B20 manganese silicide(001) slab (space group P2₁3), 6.8-Å-thick slab
functional: LDA
remark: doubtful: it includes the strain energy of another functional's geometry
surface energy: 2.5 J/m²